{"formula": "Cl/Si(111) at a coverage of one Cl on every top-layer Si atom", "case": "etch step (*Si)3SiCl + MeOH(g) → (*Si)3Si(OCH3) + HCl(g) (MeOH replacing Cl), 1.15 nm² surface cell", "xc": "transition-state theory on r²SCAN+rVV10", "remark": "this method missed its lab check on barriers", "log10 of the rate of crossing the barrier in s⁻¹ (from the gas at 1 Torr, per free site, 25 °C)": -25.3, "log10 of the rate of crossing the barrier in s⁻¹ (from the gas at 1 Torr, per free site, 250 °C)": -14.1, "log10 of the rate of crossing the barrier in s⁻¹ (from the gas at 1 Torr, per free site, 600 °C)": -8.1, "log10 of the rate constant of crossing the barrier in s⁻¹ (from the adsorbed state, 25 °C)": -17.8, "log10 of the rate constant of crossing the barrier in s⁻¹ (from the adsorbed state, 250 °C)": -5.6}